Calculated properties

Calculations on tetragonal LaAgIn5 (P4/mmm) with r2SCAN+SOC yield a DOS within ~0.4 eV of E_F of 0.421 states/eV per atom.